## Ga3Al3N5P [Cm], neutral missing N atom (site 4 of 5), vs. pure elements, 36 atoms/cell
LDA results
remark: doubtful: it includes the strain energy of another functional's geometry
energy of formation: 5.0 eV

## Fr2ZnF5 [P4/mmm], neutral F vacancy (5-fold site), 32-atom cell, from the pure elements
r2SCAN results
energy of formation: 0.5 eV

## LaYTl2S4 [P2/m], neutral Tl antisite on the La site, vs. pure elements, 32 atoms/cell
LDA results
remark: doubtful: it includes the strain energy of another functional's geometry
energy of formation: 5.7 eV

## Nb3Br8, neutral missing Nb atom in a sheet, 33-atom supercell, Br-rich conditions
r2SCAN results
energy of formation: -2.7 eV

## La3P2S [P-3m1], neutral P antisite on the S site, vs. pure elements, 54 atoms/cell
r²SCAN+D4+SOC results
remark: doubtful: it includes the strain energy of another functional's geometry
energy of formation: 1.5 eV

## Fe2Pt [Fd-3m], neutral Fe antisite on the Pt site, 24-atom supercell, Pt-rich conditions
r2SCAN results
energy of formation: 1.4 eV

## HfTa3Si2 [Fmm2], neutral Hf antisite on the Ta site (next to 4 Hf, 4 Si and 7 Ta), vs. pure elements, 36 atoms/cell
r2SCAN results
energy of formation: -0.2 eV

## Zr6FeZn [C2/m], neutral Zn-on-Zr antisite (13-fold site), 32-atom cell, from the pure elements
PBEsol results
energy of formation: 0.2 eV

## AgCu2SbS4 [I-42m], neutral Cu self-interstitial, vs. pure elements, 32 atoms/cell
r2SCAN results
energy of formation: 1.0 eV

## CuGa2Te4 [I-42m], neutral Ga antisite on the Te site, vs. pure elements, 35 atoms/cell
PET-OMat-S (machine-learned potential) results
energy of formation: 1.0 eV

## ZrAuInSn [Pmmm], neutral missing Au atom, vs. pure elements, 32 atoms/cell
PET-OMAD-S (machine-learned potential) results
energy of formation: 1.1 eV

## Sr2Au4AlSn3 [P-4m2], neutral Sr vacancy, 30-atom cell, from the pure elements
r²SCAN+SOC results
remark: doubtful: it includes the strain energy of another functional's geometry
energy of formation: 3.5 eV

## Ba2Mg2Sb2O [P63/mmc], neutral Ba vacancy (3-fold site), 42-atom cell, from the pure elements
HSE06 results
remark: doubtful: it includes the strain energy of another functional's geometry
energy of formation: 4.9 eV

## In4AlAs5 [Cm], neutral Li interstitial, 30-atom cell, from the pure elements
PBEsol results
remark: doubtful: the cell, or its vacuum, may be too small for this result
energy of formation: -0.2 eV

## Ca2PtAuN [P4/mmm], neutral missing Pt atom, vs. pure elements, 30 atoms/cell
HSE06 results
remark: doubtful: it includes the strain energy of another functional's geometry
energy of formation: 2.1 eV

## CaAu8Al4 [C2/m], neutral Al self-interstitial, vs. pure elements, 26 atoms/cell
r2SCAN results
energy of formation: 0.5 eV

## Pb2SnSe2Te [P3m1], neutral Se antisite on the Te site, vs. pure elements, 24 atoms/cell
HSE06 results
energy of formation: -0.2 eV

## Au2Ag7InSn2 [Amm2], neutral Sn vacancy (next to 6 Ag, 2 In and 4 Sn), 36-atom cell, from the pure elements
PBEsol results
remark: doubtful
energy of formation: -0.6 eV

## ScZr3Pd12 [P4/mmm], neutral missing Zr atom (site 2 of 2), vs. pure elements, 32 atoms/cell
r2SCAN results
energy of formation: 4.8 eV

## YRh2Sn [P4/mmm], neutral Rh-on-Y antisite, 32-atom cell, from the pure elements
r2SCAN results
energy of formation: 2.7 eV

## La2Pd4GeAs3 [P-4m2], neutral Pd vacancy (site 3 of 3), 30-atom cell, from the pure elements
MACE-MPA-0 (machine-learned potential) results
energy of formation: 1.1 eV

## K2PbSeTe [P21/m], neutral missing Pb atom, vs. pure elements, 40 atoms/cell
r2SCAN results
energy of formation: 2.7 eV

## HfZr2TaN4 [P3m1], neutral missing Ta atom, vs. pure elements, 32 atoms/cell
PBEsol results
energy of formation: 3.0 eV

## Zr2AgIn [I4/mmm], neutral Zr antisite on the In site, vs. pure elements, 32 atoms/cell
HSE06 results
remark: doubtful: it includes the strain energy of another functional's geometry
energy of formation: 1.5 eV